First-principles data

1. gas-phase dissociation MoCp(CO)⁺ → Mo(CO)⁺ + Cp: ωB97M-V//ωB97X-D3(BJ) (remark: not checked against measurements) dissociation energy at 0 K 3.91 eV
2. the gas-phase dissociation TaEtCl4⁺ → TaEtCl3⁺ (rearranged) + Cl: ωB97M-V//ωB97X-D3(BJ) (remark: not checked against measurements) dissociation energy at 0 K 1.79 eV
3. the gas-phase dissociation HfO2⁻ → HfO⁻ + O: ωB97M-V//ωB97X-D3(BJ) (remark: not checked against measurements) dissociation energy at 0 K 6.82 eV
4. gas-phase dissociation GaPhCl2⁺ → GaPhCl⁺ + Cl: ωB97M-V//ωB97X-D3(BJ) (remark: not checked against measurements) dissociation energy at 0 K 1.90 eV
5. gas-phase dissociation AsH(iPr)⁺ (rearranged) → As(iPr)⁺ + H: ωB97M-V//ωB97X-D3(BJ) (remark: not checked against measurements) dissociation energy at 0 K 3.03 eV
6. gas-phase dissociation GeCl2(NCMe)⁺ → GeCl2 + MeCN⁺, NCMe: acetonitrile: ωB97M-V//ωB97X-D3(BJ) (remark: not checked against measurements) dissociation energy at 0 K 3.91 eV
7. gas-phase dissociation Cu(vtms)⁺ (rearranged) → Cu + SiMe3(vinyl)⁺, vtms: vinyltrimethylsilane: ωB97M-V//ωB97X-D3(BJ) (remark: not checked against measurements; unsure, as CCSD(T) disagrees) dissociation energy at 0 K 4.14 eV
8. dissociation of CaBr⁺ into Ca and Br⁺ in the gas phase: ωB97M-V//ωB97X-D3(BJ) (remark: not checked against measurements) dissociation energy at 0 K 9.17 eV
9. the gas-phase dissociation AlF2Br⁺ → AlFBr⁺ + F: ωB97M-V//ωB97X-D3(BJ) (remark: not checked against measurements) dissociation energy at 0 K 3.33 eV
10. gas-phase dissociation SiCl2(OiPr)⁺ → SiCl(OiPr) + Cl⁺: ωB97M-V//ωB97X-D3(BJ) (remark: not checked against measurements) dissociation energy at 0 K 8.61 eV
11. the gas-phase dissociation GaF3(SMe2)⁺ (in loosely held pieces) → GaF3⁺ + Me2S: ωB97M-V//ωB97X-D3(BJ) (remark: not checked against measurements) dissociation energy at 0 K 5.59 eV
12. the gas-phase dissociation BMe⁺ → B + CH3⁺: ωB97M-V//ωB97X-D3(BJ) (remark: not checked against measurements) dissociation energy at 0 K 5.00 eV
13. the gas-phase dissociation MoCp2(OH)2⁻ (rearranged) → MoCp2(OH) + OH⁻: ωB97M-V//ωB97X-D3(BJ) (remark: not checked against measurements; a ground state's spin is unsure) dissociation energy at 0 K 1.92 eV
14. gas-phase dissociation Ir(Me-amd)(CO)2⁻ → Ir(Me-amd)(CO)⁻ (rearranged) + CO, Me-amd: N,N'-dimethylacetamidinato: ωB97M-V//ωB97X-D3(BJ) (remark: not checked against measurements) dissociation energy at 0 K 1.43 eV
15. gas-phase dissociation MoOCl(OEt)⁻ → MoOCl⁻ + OEt: ωB97M-V//ωB97X-D3(BJ) (remark: not checked against measurements; a ground state's spin is unsure; a structure keeps a stray imaginary mode) dissociation energy at 0 K 4.13 eV
16. loss of I⁺ from gas-phase SiF₃I⁺ leaving neutral SiF₃: ωB97M-V//ωB97X-D3(BJ) (remark: not checked against measurements) dissociation energy at 0 K 3.44 eV
17. the gas-phase dissociation GeH3Br⁺ → GeH3⁺ + Br: ωB97M-V//ωB97X-D3(BJ) (remark: not checked against measurements) dissociation energy at 0 K 1.17 eV
18. the gas-phase dissociation RuMeF⁻ → RuMe⁻ + F: ωB97M-V//ωB97X-D3(BJ) (remark: not checked against measurements; a structure keeps a stray imaginary mode; spin-contaminated) dissociation energy at 0 K 5.71 eV
19. the gas-phase dissociation IrO2F2⁻ → IrO2F⁻ + F: ωB97M-V//ωB97X-D3(BJ) (remark: not checked against measurements; unsure, as CCSD(T) disagrees) dissociation energy at 0 K 3.75 eV
20. gas-phase dissociation AlH(iBu)⁻ → AlH + iBu⁻: ωB97M-V//ωB97X-D3(BJ) (remark: not checked against measurements) dissociation energy at 0 K 2.69 eV
21. NbCl₂⁺ + F dissociation pathway of isolated NbFCl₂⁺: ωB97M-V//ωB97X-D3(BJ) (remark: not checked against measurements) dissociation energy at 0 K 5.62 eV
22. gas-phase dissociation Hdmap⁺ → (CH3)2NCH2C(CH3)OH⁺ (rearranged) + H, parent molecule: 1-dimethylamino-2-propanol: ωB97M-V//ωB97X-D3(BJ) (remark: not checked against measurements) dissociation energy at 0 K 1.20 eV
23. the gas-phase dissociation Mo(CO)3(PH3)⁺ → Mo(CO)3⁺ + PH3: ωB97M-V//ωB97X-D3(BJ) (remark: not checked against measurements; far from the other functionals) dissociation energy at 0 K 1.71 eV
24. the gas-phase dissociation SnFBr3⁺ → SnFBr2 + Br⁺: ωB97M-V//ωB97X-D3(BJ) (remark: not checked against measurements) dissociation energy at 0 K 3.99 eV